Q: What does G0W0@ωB97X-D3(BJ)//ωB97X-D3(BJ) give for gaseous GaMeCl2 (name: dichloro(methyl)gallium) (remark: not checked against measurements)?
A: The ionization energy of occupied level 8, counted from the highest, degenerate levels grouped is 23.0 eV, the ionization energy of occupied level 9, counted from the highest, degenerate levels grouped is 24.4 eV, the ionization energy of occupied level 10, counted from the highest, degenerate levels grouped is 25.1 eV, the ionization energy of occupied level 11, counted from the highest, degenerate levels grouped is 27.5 eV and the ionization energy of occupied level 12, counted from the highest, degenerate levels grouped is 27.5 eV.

Task: estimate the G0W0@ωB97X-D3(BJ)//ωB97X-D3(BJ) result for gaseous Ga(tBu) (name: (tert-butyl)gallium) (remark: not checked against measurements).
Answer: ionization energy of occupied level 8, counted from the highest, degenerate levels grouped 17.8 eV, ionization energy of occupied level 9, counted from the highest, degenerate levels grouped 22.2 eV, ionization energy of occupied level 10, counted from the highest, degenerate levels grouped 25.2 eV, ionization energy of occupied level 11, counted from the highest, degenerate levels grouped 25.2 eV and ionization energy of occupied level 12, counted from the highest, degenerate levels grouped 25.8 eV

Q: What does G0W0@ωB97X-D3(BJ)//ωB97X-D3(BJ) give for gaseous Sn(vinyl)2 (name: divinyltin) (remark: not checked against measurements)?
A: The ionization energy of occupied level 8, counted from the highest, degenerate levels grouped is 16.0 eV, the ionization energy of occupied level 9, counted from the highest, degenerate levels grouped is 18.5 eV, the ionization energy of occupied level 10, counted from the highest, degenerate levels grouped is 18.9 eV and the ionization energy of occupied level 11, counted from the highest, degenerate levels grouped is 23.9 eV.

Task: estimate the G0W0@ωB97X-D3(BJ)//ωB97X-D3(BJ) result for gaseous AlMe2(nPr) (name: dimethyl(propyl)aluminium) (remark: not checked against measurements).
Answer: ionization energy of occupied level 8, counted from the highest, degenerate levels grouped 13.8 eV, ionization energy of occupied level 9, counted from the highest, degenerate levels grouped 15.1 eV, ionization energy of occupied level 10, counted from the highest, degenerate levels grouped 15.6 eV, ionization energy of occupied level 11, counted from the highest, degenerate levels grouped 19.2 eV, ionization energy of occupied level 12, counted from the highest, degenerate levels grouped 21.7 eV and ionization energy of occupied level 13, counted from the highest, degenerate levels grouped 24.6 eV

Task: estimate the G0W0@ωB97X-D3(BJ)//ωB97X-D3(BJ) result for gaseous Ga(C5Me5)Me2 (name: dimethyl(pentamethylcyclopentadienyl)gallium) (remark: not checked against measurements).
Answer: ionization energy of occupied level 8, counted from the highest, degenerate levels grouped 14.0 eV, ionization energy of occupied level 9, counted from the highest, degenerate levels grouped 14.4 eV, ionization energy of occupied level 10, counted from the highest, degenerate levels grouped 14.5 eV, ionization energy of occupied level 11, counted from the highest, degenerate levels grouped 15.1 eV, ionization energy of occupied level 12, counted from the highest, degenerate levels grouped 15.2 eV and ionization energy of occupied level 13, counted from the highest, degenerate levels grouped 16.6 eV

Task: estimate the G0W0@ωB97X-D3(BJ)//ωB97X-D3(BJ) result for gaseous GaClI2 (name: chlorodiiodogallium) (remark: not checked against measurements).
Answer: ionization energy of occupied level 8, counted from the highest, degenerate levels grouped 12.7 eV, ionization energy of occupied level 9, counted from the highest, degenerate levels grouped 15.4 eV, ionization energy of occupied level 10, counted from the highest, degenerate levels grouped 21.4 eV, ionization energy of occupied level 11, counted from the highest, degenerate levels grouped 21.8 eV, ionization energy of occupied level 12, counted from the highest, degenerate levels grouped 25.0 eV and ionization energy of occupied level 13, counted from the highest, degenerate levels grouped 28.0 eV

Task: estimate the G0W0@ωB97X-D3(BJ)//ωB97X-D3(BJ) result for gaseous SnH3(NCO) (name: trihydrido(isocyanato)tin) (remark: not checked against measurements).
Answer: ionization energy of occupied level 8, counted from the highest, degenerate levels grouped 33.4 eV

Task: estimate the G0W0@ωB97X-D3(BJ)//ωB97X-D3(BJ) result for gaseous AlCl(OH)2 (name: chlorodihydroxoaluminium) (remark: not checked against measurements).
Answer: ionization energy of occupied level 8, counted from the highest, degenerate levels grouped 25.1 eV and ionization energy of occupied level 9, counted from the highest, degenerate levels grouped 31.2 eV

Q: What does G0W0@ωB97X-D3(BJ)//ωB97X-D3(BJ) give for gaseous BF2Br (name: bromodifluoroborane) (remark: not checked against measurements)?
A: The ionization energy of occupied level 8, counted from the highest, degenerate levels grouped is 20.8 eV, the ionization energy of occupied level 9, counted from the highest, degenerate levels grouped is 25.3 eV, the ionization energy of occupied level 10, counted from the highest, degenerate levels grouped is 38.6 eV and the ionization energy of occupied level 11, counted from the highest, degenerate levels grouped is 39.5 eV.